Calculated properties

compound & space group & case & theory & remark & E_f [eV] \\
\hline
Si3CGe2 & P3m1 & neutral Si antisite on the C site (Si(C)), 24-atom cell, from the pure elements & PBEsol & - & -2.0 \\
FeSi-type RuGe & - & neutral Ge vacancy defect (v(Ge)), 32-atom cell, Ge-rich & AM05 & doubtful: it includes the strain energy of another functional's geometry & 3.2 \\
Hf4CN3 & Pm-3m & neutral C vacancy defect (v(C)), 32-atom cell, from the pure elements & PBEsol & - & 1.8 \\
W3S4Se2 & Cm & neutral W antisite on the Se site (W(Se)) (site 2 of 2), 27-atom cell, from the pure elements & r2SCAN & doubtful: it includes the strain energy of another functional's geometry & 5.7 \\
ZrTiInC & P-6m2 & neutral N interstitial defect (N(i)), 32-atom cell, from the pure elements & PBE & doubtful: it includes the strain energy of another functional's geometry & -0.1 \\
CuAl6 & C2/m & neutral B interstitial defect (B(i)), 35-atom cell, Al-rich & PBEsol & - & 1.1 \\
SiGe2N4 & I-42d & neutral native N interstitial (N(i)), 28-atom cell, from the pure elements & PBEsol & - & 4.1 \\
ordered W0.5Mo0.5S2 & P-3m1 & neutral S antisite on the Mo site (S(Mo)), 48-atom cell, from the pure elements & MACE-MPA-0+D3(BJ) (machine-learned potential) & - & 5.3 \\